First-principles data

compound & functional & remark & height of the Al atom above the sheet's outer atomic plane (charge +1) [Å] & Bader charge of the Al atom (charge +1) [e] \\
\hline
an adatom of Al on free-standing monolayer 1T-ZrSe2 & hybrid DFT (HSE06) & such sites, shapes and spins missed their lab check & 1.69 & 0.94 \\
an adatom of Al on free-standing monolayer 1T-HfSe2 & hybrid DFT (HSE06) & such sites, shapes and spins missed their lab check & 1.76 & 0.89 \\